First-principles data

Within r²SCAN, quasi-harmonic to first order, Y2SbSe in R-3m is found to have a mean linear thermal expansion at 300 K by r2SCAN of 11.8 10⁻⁶/K, a mean linear thermal expansion from 300 to 1000 K by r2SCAN of 12.2 10⁻⁶/K, a mean Grüneisen parameter at 300 K by r2SCAN of 1.65 and a thermal pressure coefficient at 300 K by r2SCAN of 2.47 MPa/K.